Computed values

crystal	case	theory	remark	quadrupole coupling C_Q of ¹⁷O [MHz]	field-gradient asymmetry η
amorphous InGaZnO4 of low density (5.24 g/cm³)	O atom (bonded to 2 In, 1 Ga and 1 Zn; 3.32 Å from the defect) at interstitial H (charge -1; as a hydroxyl; nearest metals Ga at 2.5 Å, In at 2.6 Å, In at 2.8 Å, In at 2.8 Å and In at 3.1 Å)	DFT (r2SCAN)	such values missed their lab check; a learned potential made the glass; metals trap two of the electrons, and in HSE06 such forms are almost never as stable as charge +1	4.37	0.49